Computed values

Compound; Symmetry; Functional; Remark; ΔH_f [eV/atom]
Sn2VSSe5; Cm; LDA; doubtful: it includes the strain energy of another functional's geometry; -0.44
ordered Na0.5Li0.5AlO2; C2/m; GGA-PBE; doubtful: it includes the strain energy of another functional's geometry; -2.61
CuFeSe2 (copper iron selenide); P3m1; MACE-MPA-0 (machine-learned potential); -; -0.11
ordered ZnSi0.5Ge0.5N2; Pc; PET-OMat-S (machine-learned potential); -; -0.54